Sn on Ga's site in wurtzite GaN (P63mc) (charge +1, no free-carrier scattering, 1e20 defects/cm³) was studied in HSE06 (partly with r²SCAN force constants) + T-matrix and Boltzmann transport (remark: the same calculation in r2SCAN missed its lab check on dopants that give free carriers; the defect's scattering is probably a little low), where its lattice thermal conductivity perpendicular to the c axis at 300 K equals 165 W m-1 K-1 and its c-axis lattice thermal conductivity κL at 300 K equals 158 W m-1 K-1.
A W atom occupying an Al lattice site in alpha-Al2O3 (R-3c, #167) (neutral charge state, spin moment 3 μB, defect density 1×10²⁰ cm⁻³, orientationally averaged) was studied in r²SCAN + T-matrix and Boltzmann transport (remark: this method missed its lab check; leaves out scattering by the defect's spin or reorientation; may not be converged in the phonon mesh), where its lattice thermal conductivity at 300 K with defect scattering from the mass difference only equals 27.9 W m-1 K-1 and its LTC at 300 K with the defect modelled solely by changes in interatomic force constants equals 34.9 W m-1 K-1.
Within HSE06 (partly with r²SCAN force constants) + T-matrix and Boltzmann transport, a Ge atom occupying an In lattice site in wurtzite InN (P63mc, #186) (1×10²⁰ cm⁻³ of defects in the +1 charge state, neglecting phonon-carrier scattering) (remark: the same calculation in r2SCAN missed its lab check on dopants that give free carriers; the defect's scattering is probably a little low) is found to have a lattice thermal conductivity perpendicular to the c axis at 300 K of 75.7 W m-1 K-1 and a c-axis lattice thermal conductivity κL at 300 K of 78.8 W m-1 K-1.
Within HSE06 (partly with r²SCAN force constants) + T-matrix and Boltzmann transport, an interstitial As atom in zinc-blende SiC (1×10²⁰ cm⁻³ of defects in the +5 charge state, neglecting phonon-carrier scattering) (remark: the same calculation in r2SCAN missed its lab check on dopants that give free carriers; the defect's scattering is probably a little low; may not be converged in the phonon mesh) is found to have a lattice thermal conductivity κL at 300 K with the defect modeled as a massless force-constant perturbation of 274 W m-1 K-1.
Within r²SCAN + T-matrix and Boltzmann transport, a P atom occupying an O lattice site in β-Ga2O3 (C2/m, #12) (3-coordinated O site shared by two Ga tetrahedra, net charge -1, phosphorus shifted off the lattice site, phonon–carrier scattering omitted, orientation-averaged) (remark: this method missed its lab check on dopants that give free carriers; the defect's scattering is probably a little low) is found to have a lattice contribution to the thermal conductivity at 300 K with 1 × 10¹⁷ defects per cm³ of 18.7 W m-1 K-1, a lattice thermal conductivity at 300 K for a defect concentration of 1 × 10¹⁸ cm⁻³ of 18.7 W m-1 K-1, a lattice thermal conductivity at 300 K for a defect concentration of 1 × 10¹⁹ cm⁻³ of 18.0 W m-1 K-1, a κph (T = 300 K, N_def = 1 × 10²⁰ cm⁻³) of 14.3 W m-1 K-1 and a phonon thermal conductivity at 300 K and a defect density of 1 × 10²¹ cm⁻³ of 7.42 W m-1 K-1.
Within r²SCAN + T-matrix and Boltzmann transport, interstitial Ni in cubic BAs (F-43m) (neutral, 1e20 defects/cm³) (remark: this method missed its lab check; rough, as an atom is too loosely held to be harmonic) is found to have a lattice thermal conductivity κL at 300 K with the defect modeled as a massless force-constant perturbation of 147 W m-1 K-1.
Substitutional Al in C (Fd-3m, #227) (defect charge -1, carrier-phonon scattering not included) was studied in HSE06 (partly with r²SCAN force constants) + T-matrix and Boltzmann transport (remark: the same calculation in r2SCAN missed its lab check on dopants that give free carriers), where its lattice contribution to the thermal conductivity at 300 K with 1 × 10¹⁷ defects per cm³ equals 2600 W m-1 K-1, its lattice thermal conductivity at 300 K for a defect concentration of 1 × 10¹⁸ cm⁻³ equals 2450 W m-1 K-1, its lattice thermal conductivity at 300 K for a defect concentration of 1 × 10¹⁹ cm⁻³ equals 1800 W m-1 K-1, its κph (T = 300 K, N_def = 1 × 10²⁰ cm⁻³) equals 870 W m-1 K-1 and its phonon thermal conductivity at 300 K and a defect density of 1 × 10²¹ cm⁻³ equals 346 W m-1 K-1.
O on As's site in zinc-blende AlAs (F-43m) (charge +1, O relaxed off the site, no free-carrier scattering, 1e20 defects/cm³) was studied in HSE06 (partly with r²SCAN force constants) + T-matrix and Boltzmann transport (remark: the same calculation in r2SCAN missed its lab check on dopants that give free carriers; the defect's scattering is probably a little low), where its LTC at 300 K with the defect modelled solely by changes in interatomic force constants equals 32.3 W m-1 K-1.